DFT results

Compound, Space group, Case, Functional, Remark, Theoretical energy band gap [eV], measured
SrBa2Si6, P-3m1, (10-10) plane strained biaxially by +0.75%, GGA-PBEsol, -, 0.00, -
Hf2BiKO6, Pmm2, at a pressure of 7.5 GPa, HSE06@PBE, -, 5.11, -
CdHgSe2, P-4m2, -0.5% biaxial strain in the (001) plane, PBE+D3(BJ), -, 0.00, -
Al2InAs3, P3m1, in the unit cell of InAl2P3, GGA-PBE, -, 0.90, -
Bi2MnSe4, -, free-standing 2D crystal, GGA-PBE, -, 0.64, -
manganous chloride (MnCl2), C2/m, (001) plane strained biaxially by -3%, LDA+U, -, 3.83, -
ordered WS0.75Se1.25, P3m1, "biaxially strained by +2% in the (0001) plane, cell otherwise fixed", HSE06@PBE, -, 0.97, -
Ge2Sb2STe4, Cm, -, DFT-LDA, -, 0.22, -
PbGeSe3, R3m, -, LDA (VWN), -, 0.00, -
tetragonal BaTiO3, P4mm, -1% uniaxial strain along [100], GW (G0W0 from PBE), -, 3.33, unstrained BaTiO3 (P4mm): band gap = 3.4 eV (bulk)
zirconium pentatelluride (ZrTe5), -, "free-standing 2D crystal, +0.75% equibiaxial in-plane strain", HSE06 hybrid DFT, "doubtful: the step to a band edge, which was taken from another method's bands, may not hold here", 0.00, -
In2Cu, Amm2, at a pressure of 1.5 GPa, GGA-PBEsol, -, 0.00, -